wurtzite CdS (P63mc), interstitial Mo by r²SCAN+rVV10 (remark: this charge state isn't settled) -> minimum Mo–S interatomic distance in charge state +2 2.62 Å